First-principles data

Calculations on an adlayer of dmap on Al/Cu-terminated η2-CuAl(001) (axes b < c < a) (1.48 nm² cell, dmap: 1-dimethylamino-2-propoxide) with optB88-vdW//rev-vdW-DF2 (remark: not checked against measurements) yield an average formation energy per adsorbate at a coverage of 0.7 nm⁻², relative to gas-phase CH$_{4}$, H$_{2}$O, NH$_{3}$ and H$_{2}$ of 2.04 eV, an average formation energy per adsorbate at a coverage of 1.4 nm⁻², relative to gas-phase CH$_{4}$, H$_{2}$O, NH$_{3}$ and H$_{2}$ of 2.03 eV, an average formation energy per adsorbate at a coverage of 2.0 nm⁻², relative to gas-phase CH$_{4}$, H$_{2}$O, NH$_{3}$ and H$_{2}$ of 2.04 eV, an average formation energy per adsorbate at a coverage of 2.7 nm⁻², relative to gas-phase CH$_{4}$, H$_{2}$O, NH$_{3}$ and H$_{2}$ of 2.20 eV and an average formation energy per adsorbate at a coverage of 4.1 nm⁻², relative to gas-phase CH$_{4}$, H$_{2}$O, NH$_{3}$ and H$_{2}$ of 2.74 eV.

Calculations on O adatom overlayer on Al/Ru-terminated RuAl(110) (1.01 nm² of surface per periodic cell) with optB88-vdW//rev-vdW-DF2 (remark: not checked against measurements; the surface itself rearranges; at best metastable in rev-vdW-DF2; lies above a mixture of thinner and denser layers in rev-vdW-DF2; may be far too high, as forms that rebuild the surface were set aside) yield a ΔE$_{f}$ per adsorbate at 12.8 nm^-2 vs. O$_{2}$(g), mean of -3.16 eV.